[r²SCAN] bixbyite In2O3, In vacancy neighboring Ca replacing In, in the lowest form on its migration path (remark: the pair may not be bound; a rival form or path lies close; not checked against measurements): lowest principal value of the force dipole tensor at defect charge q = -4, Fermi level at the top of the valence band (positive when it dilates the crystal) = 13.6 eV, second-largest principal value of the elastic dipole tensor P_ij at q = -4 with the Fermi level at the valence band edge (positive sign for expansion) = 15.2 eV, largest principal value of the elastic dipole tensor in charge state -4 with the Fermi level at the VBM (positive for lattice expansion) = 22.2 eV
[PBEsol] ferroelectric orthorhombic HfO2, Ta interstitial, in the lowest form on its migration path (remark: depends on the cell's size; a rival form or path lies close; the supercell may bias an open shell's anisotropy; not checked against measurements): lowest principal value of the force dipole tensor at defect charge q = +2, Fermi level at the top of the valence band (positive when it dilates the crystal) = 18.3 eV, second-largest principal value of the elastic dipole tensor P_ij at q = +2 with the Fermi level at the valence band edge (positive sign for expansion) = 25.3 eV, largest principal value of the elastic dipole tensor in charge state +2 with the Fermi level at the VBM (positive for lattice expansion) = 28.8 eV
[r²SCAN] L12 Al3Sc, Sc antisite on the Al site (remark: not checked against measurements): lowest eigenvalue of the elastic dipole tensor (positive for lattice expansion) = 6.6 eV, intermediate principal elastic dipole component (sign convention: positive = expansive) = 6.6 eV, largest principal value of the elastic dipole tensor (positive for lattice expansion) = 7.3 eV
[r²SCAN] hcp Ru, H interstitial, in the lowest form on its migration path (remark: the same calculation in PBEsol missed its lab check): lowest eigenvalue of the elastic dipole tensor (positive for lattice expansion) = 4.6 eV, intermediate principal elastic dipole component (sign convention: positive = expansive) = 4.6 eV, largest principal value of the elastic dipole tensor (positive for lattice expansion) = 4.7 eV
[DD-r2SCAN] 3C-SiC (F-43m), C vacancy neighboring B replacing C, in its lowest form at each charge (remark: not checked against measurements): lowest principal value of the force dipole tensor at defect charge q = -1, Fermi level at the top of the valence band (positive when it dilates the crystal) = -5.8 eV, second-largest principal value of the elastic dipole tensor P_ij at q = -1 with the Fermi level at the valence band edge (positive sign for expansion) = -3.3 eV, largest principal value of the elastic dipole tensor in charge state -1 with the Fermi level at the VBM (positive for lattice expansion) = 21.6 eV
[DD-r2SCAN] beta-Si3N4, Pd replacing Si, in its lowest form at each charge (remark: the supercell may bias an open shell's anisotropy; not checked against measurements): lowest principal value of the force dipole tensor at defect charge q = -2, Fermi level at the top of the valence band (positive when it dilates the crystal) = 14.5 eV, second-largest principal value of the elastic dipole tensor P_ij at q = -2 with the Fermi level at the valence band edge (positive sign for expansion) = 23.6 eV, largest principal value of the elastic dipole tensor in charge state -2 with the Fermi level at the VBM (positive for lattice expansion) = 31.2 eV
[HSE06] diamond cubic Si (Fd-3m), substitutional Ga atom neighboring a substitutional Ga atom, in its lowest form at each charge (remark: the pair may not be bound): lowest principal value of the force dipole tensor at defect charge q = -2, Fermi level at the top of the valence band (positive when it dilates the crystal) = 3.8 eV, second-largest principal value of the elastic dipole tensor P_ij at q = -2 with the Fermi level at the valence band edge (positive sign for expansion) = 4.1 eV, largest principal value of the elastic dipole tensor in charge state -2 with the Fermi level at the VBM (positive for lattice expansion) = 4.1 eV
[DD-r2SCAN] zinc-blende ZnS (F-43m), vacancy of Zn, in its lowest form at each charge (remark: not checked against measurements): lowest principal value of the force dipole tensor at defect charge q = 0 (positive when it dilates the crystal) = -4.2 eV, intermediate principal elastic dipole component, charge 0 (sign convention: positive = expansive) = 1.8 eV, largest eigenvalue of the defect force-dipole tensor at charge 0 (positive when the defect expands the lattice) = 3.9 eV
[DD-r2SCAN] m-ZrO2, O vacancy neighboring an O vacancy, in its lowest form at each charge (remark: not checked against measurements): lowest principal value of the force dipole tensor at defect charge q = 0 (positive when it dilates the crystal) = -4.2 eV, intermediate principal elastic dipole component, charge 0 (sign convention: positive = expansive) = 0.2 eV, largest eigenvalue of the defect force-dipole tensor at charge 0 (positive when the defect expands the lattice) = 1.0 eV
[DD-r2SCAN] tetragonal rutile SnO2, Sn vacancy neighboring F replacing O, in its lowest form at each charge (remark: the supercell may bias an open shell's anisotropy; not checked against measurements): lowest principal value of the force dipole tensor at defect charge q = -2, Fermi level at the top of the valence band (positive when it dilates the crystal) = 3.2 eV, second-largest principal value of the elastic dipole tensor P_ij at q = -2 with the Fermi level at the valence band edge (positive sign for expansion) = 6.7 eV, largest principal value of the elastic dipole tensor in charge state -2 with the Fermi level at the VBM (positive for lattice expansion) = 17.5 eV
[RPBE] FeSi-type CoSi, P replacing Co (remark: not checked against measurements): lowest eigenvalue of the elastic dipole tensor (positive for lattice expansion) = 5.0 eV, intermediate principal elastic dipole component (sign convention: positive = expansive) = 9.6 eV, largest principal value of the elastic dipole tensor (positive for lattice expansion) = 16.7 eV
[r²SCAN] argutite (GeO2), Mn replacing Ge, in its lowest form at each charge (remark: the supercell may bias an open shell's anisotropy; not checked against measurements): lowest principal value of the force dipole tensor at defect charge q = -1, Fermi level at the top of the valence band (positive when it dilates the crystal) = 3.3 eV, second-largest principal value of the elastic dipole tensor P_ij at q = -1 with the Fermi level at the valence band edge (positive sign for expansion) = 6.0 eV, largest principal value of the elastic dipole tensor in charge state -1 with the Fermi level at the VBM (positive for lattice expansion) = 15.1 eV
[r²SCAN] HfZrO4 (Pc), Zr vacancy, an ordered alloy, in its lowest form at each charge (remark: not checked against measurements): lowest principal value of the force dipole tensor at defect charge q = -4, Fermi level at the top of the valence band (positive when it dilates the crystal) = 3.5 eV, second-largest principal value of the elastic dipole tensor P_ij at q = -4 with the Fermi level at the valence band edge (positive sign for expansion) = 17.7 eV, largest principal value of the elastic dipole tensor in charge state -4 with the Fermi level at the VBM (positive for lattice expansion) = 19.3 eV
[HSE06] wurtzite GaN (P63mc), Ga vacancy neighboring Fe replacing Ga, in the lowest form on its migration path (remark: a rival form or path lies close; the supercell may bias an open shell's anisotropy; not checked against measurements): lowest principal value of the force dipole tensor at defect charge q = -3, Fermi level at the top of the valence band (positive when it dilates the crystal) = 5.9 eV, second-largest principal value of the elastic dipole tensor P_ij at q = -3 with the Fermi level at the valence band edge (positive sign for expansion) = 6.6 eV, largest principal value of the elastic dipole tensor in charge state -3 with the Fermi level at the VBM (positive for lattice expansion) = 9.8 eV
[RPBE] δ-TiN, Au replacing Ti (remark: not checked against measurements): lowest eigenvalue of the elastic dipole tensor (positive for lattice expansion) = 13.6 eV, intermediate principal elastic dipole component (sign convention: positive = expansive) = 13.6 eV, largest principal value of the elastic dipole tensor (positive for lattice expansion) = 14.1 eV
[DD-r2SCAN] beta-Ga2O3, Li interstitial, in its lowest form at each charge (remark: not checked against measurements): lowest principal value of the force dipole tensor at defect charge q = +1, Fermi level at the top of the valence band (positive when it dilates the crystal) = 1.6 eV, second-largest principal value of the elastic dipole tensor P_ij at q = +1 with the Fermi level at the valence band edge (positive sign for expansion) = 4.8 eV, largest principal value of the elastic dipole tensor in charge state +1 with the Fermi level at the VBM (positive for lattice expansion) = 11.7 eV